First-principles data

an isolated pair of neutral H and Br atoms, lowest electronic state found, relative to the separate atoms
functional: scalar-relativistic r2SCAN
remark: not checked against measurements
two-body interaction energy at 0.6 Å separation: 47.61 eV
two-body interaction energy at 0.7 Å separation: 26.20 eV
two-body interaction energy at 0.8 Å separation: 13.28 eV
two-body interaction energy at 0.9 Å separation: 5.531 eV
two-body interaction energy at 1 Å separation: 0.944 eV
two-body interaction energy at 1.1 Å separation: -1.694 eV

an isolated pair of neutral Ag and Te atoms, lowest electronic state found, relative to the separate atoms
functional: scalar-relativistic Hartree-Fock
remark: not checked against measurements
two-body interaction energy at 2.4 Å separation: -0.604 eV

an isolated pair of neutral Se and Re atoms, lowest electronic state found, relative to the separate atoms
functional: scalar-relativistic Hartree-Fock
remark: not checked against measurements
two-body interaction energy at 0.35 Å separation: 8730.8 eV
two-body interaction energy at 0.4 Å separation: 5961.7 eV
two-body interaction energy at 0.45 Å separation: 4205.4 eV
two-body interaction energy at 0.5 Å separation: 3019.4 eV
two-body interaction energy at 0.6 Å separation: 1578.2 eV
two-body interaction energy at 0.7 Å separation: 878.0 eV

free pair of neutral tin and iridium atoms, lowest electronic state found, relative to the separate atoms
functional: scalar-relativistic CCSD(T)
remark: not checked against measurements; lacks spin-orbit coupling, which matters here
two-body interaction energy at 1.8 Å separation: 5.138 eV
two-body interaction energy at 2 Å separation: -1.119 eV
two-body interaction energy at 2.2 Å separation: -3.250 eV

free pair of neutral nickel and tantalum atoms, lowest electronic state found, relative to the separate atoms
functional: scalar-relativistic r2SCAN
remark: not checked against measurements
two-body interaction energy at 0.8 Å separation: 390.5 eV
two-body interaction energy at 0.9 Å separation: 224.0 eV

an isolated pair of neutral Ge and Pt atoms, lowest electronic state found, relative to the separate atoms
functional: scalar-relativistic CCSD(T)
remark: not checked against measurements; lacks spin-orbit coupling, which matters here
two-body interaction energy at 1 Å separation: 196.2 eV
two-body interaction energy at 1.1 Å separation: 122.2 eV
two-body interaction energy at 1.2 Å separation: 74.70 eV
two-body interaction energy at 1.3 Å separation: 44.50 eV
two-body interaction energy at 1.4 Å separation: 25.45 eV
two-body interaction energy at 1.5 Å separation: 13.37 eV

free pair of neutral silicon and mercury atoms, lowest electronic state found, relative to the separate atoms
functional: scalar-relativistic PBE0
remark: not checked against measurements
two-body interaction energy at 2 Å separation: 0.779 eV
two-body interaction energy at 2.2 Å separation: -0.295 eV
two-body interaction energy at 2.4 Å separation: -0.638 eV

free pair of neutral molybdenum and antimony atoms, lowest electronic state found, relative to the separate atoms
functional: scalar-relativistic PBE0
remark: not checked against measurements
two-body interaction energy at 2.4 Å separation: -1.779 eV

free pair of neutral phosphorus and cesium atoms, lowest electronic state found, relative to the separate atoms
functional: scalar-relativistic Hartree-Fock
remark: not checked against measurements
two-body interaction energy at 1.2 Å separation: 81.84 eV
two-body interaction energy at 1.3 Å separation: 56.72 eV
two-body interaction energy at 1.4 Å separation: 39.02 eV
two-body interaction energy at 1.5 Å separation: 26.81 eV
two-body interaction energy at 1.6 Å separation: 18.51 eV
two-body interaction energy at 1.8 Å separation: 9.201 eV

free pair of neutral yttrium and rhodium atoms, lowest electronic state found, relative to the separate atoms
functional: scalar-relativistic MP2
remark: not checked against measurements; far from CCSD(T), as second order isn't enough
two-body interaction energy at 1.8 Å separation: -5.018 eV
two-body interaction energy at 2 Å separation: -6.670 eV

an isolated pair of neutral Cl and Mo atoms, lowest electronic state found, relative to the separate atoms
functional: scalar-relativistic LDA
remark: not checked against measurements
two-body interaction energy at 1.2 Å separation: 44.59 eV
two-body interaction energy at 1.3 Å separation: 27.39 eV
two-body interaction energy at 1.4 Å separation: 16.32 eV
two-body interaction energy at 1.5 Å separation: 8.872 eV
two-body interaction energy at 1.6 Å separation: 3.943 eV
two-body interaction energy at 1.8 Å separation: -1.748 eV

an isolated pair of neutral Ar and Br atoms, lowest electronic state found, relative to the separate atoms
functional: scalar-relativistic LDA
remark: not checked against measurements
two-body interaction energy at 0.2 Å separation: 11532.6 eV
two-body interaction energy at 0.25 Å separation: 7051.4 eV
two-body interaction energy at 0.3 Å separation: 4582.9 eV
two-body interaction energy at 0.35 Å separation: 3151.7 eV
two-body interaction energy at 0.4 Å separation: 2270.9 eV
two-body interaction energy at 0.45 Å separation: 1661.9 eV

free pair of neutral strontium and cesium atoms, lowest electronic state found, relative to the separate atoms
functional: scalar-relativistic MP2
remark: not checked against measurements
two-body interaction energy at 2.8 Å separation: 2.299 eV
two-body interaction energy at 3 Å separation: 1.650 eV
two-body interaction energy at 3.25 Å separation: 1.055 eV
two-body interaction energy at 3.5 Å separation: 0.633 eV
two-body interaction energy at 3.75 Å separation: 0.353 eV
two-body interaction energy at 4 Å separation: 0.181 eV

an isolated pair of neutral Mn and Hf atoms, lowest electronic state found, relative to the separate atoms
functional: scalar-relativistic LDA
remark: not checked against measurements; lacks spin-orbit coupling, which matters here
two-body interaction energy at 1 Å separation: 114.0 eV
two-body interaction energy at 1.1 Å separation: 64.88 eV
two-body interaction energy at 1.2 Å separation: 35.71 eV
two-body interaction energy at 1.3 Å separation: 18.24 eV
two-body interaction energy at 1.4 Å separation: 8.009 eV
two-body interaction energy at 1.5 Å separation: 2.286 eV

free pair of neutral helium and yttrium atoms, lowest electronic state found, relative to the separate atoms
functional: scalar-relativistic MP2
remark: not checked against measurements
two-body interaction energy at 0.07 Å separation: 9327.8 eV
two-body interaction energy at 0.1 Å separation: 5462.4 eV
two-body interaction energy at 0.125 Å separation: 3793.2 eV
two-body interaction energy at 0.15 Å separation: 2751.1 eV
two-body interaction energy at 0.2 Å separation: 1591.5 eV
two-body interaction energy at 0.25 Å separation: 1020.3 eV

free pair of neutral carbon and technetium atoms, lowest electronic state found, relative to the separate atoms
functional: scalar-relativistic LDA
remark: not checked against measurements
two-body interaction energy at 0.45 Å separation: 724.0 eV
two-body interaction energy at 0.5 Å separation: 534.9 eV
two-body interaction energy at 0.6 Å separation: 303.8 eV
two-body interaction energy at 0.7 Å separation: 173.3 eV
two-body interaction energy at 0.8 Å separation: 97.08 eV
two-body interaction energy at 0.9 Å separation: 51.84 eV

an isolated pair of neutral In and Re atoms, lowest electronic state found, relative to the separate atoms
functional: scalar-relativistic PBE0
remark: not checked against measurements; lacks spin-orbit coupling, which matters here
two-body interaction energy at 1.8 Å separation: 9.171 eV
two-body interaction energy at 2 Å separation: 2.968 eV
two-body interaction energy at 2.2 Å separation: 0.405 eV
two-body interaction energy at 2.4 Å separation: -0.666 eV

free pair of neutral helium and gallium atoms, lowest electronic state found, relative to the separate atoms
functional: scalar-relativistic CCSD(T)
remark: not checked against measurements
two-body interaction energy at 0.3 Å separation: 523.0 eV
two-body interaction energy at 0.35 Å separation: 356.5 eV
two-body interaction energy at 0.4 Å separation: 254.0 eV
two-body interaction energy at 0.45 Å separation: 187.8 eV
two-body interaction energy at 0.5 Å separation: 142.7 eV
two-body interaction energy at 0.6 Å separation: 85.82 eV

free pair of neutral copper and zirconium atoms, lowest electronic state found, relative to the separate atoms
functional: scalar-relativistic ωB97M-V
remark: not checked against measurements
two-body interaction energy at 2 Å separation: -0.014 eV
two-body interaction energy at 2.2 Å separation: -1.074 eV

free pair of neutral niobium and molybdenum atoms, lowest electronic state found, relative to the separate atoms
functional: scalar-relativistic ωB97M-V
remark: not checked against measurements
two-body interaction energy at 1.3 Å separation: 34.19 eV
two-body interaction energy at 1.4 Å separation: 17.67 eV
two-body interaction energy at 1.5 Å separation: 7.781 eV
two-body interaction energy at 1.6 Å separation: 2.143 eV
two-body interaction energy at 1.8 Å separation: -1.918 eV
two-body interaction energy at 2 Å separation: -2.658 eV

free pair of neutral zinc and silver atoms, lowest electronic state found, relative to the separate atoms
functional: scalar-relativistic MP2
remark: not checked against measurements
two-body interaction energy at 1.5 Å separation: 15.55 eV
two-body interaction energy at 1.6 Å separation: 9.552 eV
two-body interaction energy at 1.8 Å separation: 3.266 eV
two-body interaction energy at 2 Å separation: 0.743 eV
two-body interaction energy at 2.2 Å separation: -0.187 eV
two-body interaction energy at 2.4 Å separation: -0.445 eV

an isolated pair of neutral Li and Ge atoms, lowest electronic state found, relative to the separate atoms
functional: scalar-relativistic Hartree-Fock
remark: not checked against measurements
two-body interaction energy at 0.7 Å separation: 81.12 eV
two-body interaction energy at 0.8 Å separation: 50.47 eV
two-body interaction energy at 0.9 Å separation: 32.86 eV
two-body interaction energy at 1 Å separation: 22.33 eV
two-body interaction energy at 1.1 Å separation: 15.73 eV
two-body interaction energy at 1.2 Å separation: 11.37 eV

free pair of neutral barium and thallium atoms, lowest electronic state found, relative to the separate atoms
functional: scalar-relativistic MP2
remark: not checked against measurements
two-body interaction energy at 0.45 Å separation: 6630.8 eV
two-body interaction energy at 0.5 Å separation: 4823.3 eV
two-body interaction energy at 0.6 Å separation: 2687.0 eV
two-body interaction energy at 0.7 Å separation: 1564.3 eV
two-body interaction energy at 0.8 Å separation: 959.6 eV
two-body interaction energy at 0.9 Å separation: 603.2 eV

an isolated pair of neutral As and Hf atoms, lowest electronic state found, relative to the separate atoms
functional: scalar-relativistic Hartree-Fock
remark: not checked against measurements
two-body interaction energy at 0.35 Å separation: 8228.1 eV
two-body interaction energy at 0.4 Å separation: 5566.1 eV
two-body interaction energy at 0.45 Å separation: 3905.2 eV
two-body interaction energy at 0.5 Å separation: 2811.0 eV
two-body interaction energy at 0.6 Å separation: 1497.1 eV
two-body interaction energy at 0.7 Å separation: 822.0 eV